Calculated properties

We ran r2SCAN meta-GGA on solute Be atoms in niobium subnitride in P-31m, No. 162 (chemical-potential range limited by precipitation of the pure elements or by vacancies forming spontaneously, without other compounds as competing phases) (remark: this method missed its lab check) and found that its equilibrium activation energy of diffusion by Nb vacancies, from its most stable site (Nb-rich) is 6.83 eV and its equilibrium activation energy of diffusion by Nb vacancies, from its most stable site (N-rich) is 3.68 eV.

When solute Au atoms in niobium(III) nitride in P-6m2, No. 187 (chemical-potential range limited by precipitation of the pure elements or by vacancies forming spontaneously, without other compounds as competing phases) is calculated with optB86b-vdW on r2SCAN geometries (remark: the same calculation in r2SCAN missed its lab check), the equilibrium activation energy of diffusion by Nb vacancies, from its most stable site (Nb-rich) is 5.88 eV and the equilibrium activation energy of diffusion by Nb vacancies, from its most stable site (N-rich) is 3.21 eV.